Simulation summary

GaN, Fe dopant on a Ga site adjacent to an As dopant on a N site, charge +1, spin 2, about C3v symmetry, nucleus: Ga with 3 N at 1.92 to 1.93 Å and 1 As at 2.32 Å, 3.83 Å from the atom with the most spin, mean of 3 alike; DD-PBE0 on HSE06 geometries (remark: may be spin-contaminated); ⁶⁹Ga quadrupole coupling constant: 21.8 MHz; site spin magnetisation (Voronoi-cell integration): 0.008 electrons